First-principles data

When the 193Ir Mössbauer spectrum of CoNi4Ir2 [C2/m] is calculated with r2SCAN, the Ir isomer shift δ (vs. Ir metal) is 0.68 mm/s. We ran r2SCAN on the 193Ir Mössbauer spectrum of Rb2LiIrF6 [Fm-3m] and found that its Ir isomer shift δ (vs. Ir metal) is -3.08 mm/s and its Mössbauer quadrupole splitting of iridium is 0.00 mm/s. When the 193Ir Mössbauer spectrum of Rh2IrPt2 [Immm, #71] is calculated with r2SCAN, the Ir isomer shift δ (vs. Ir metal) is 0.37 mm/s. We ran r2SCAN on the 193Ir Mössbauer spectrum of Li2MnIrO6 [C2, #5] and found that its Ir isomer shift δ (vs. Ir metal) is 0.79 mm/s.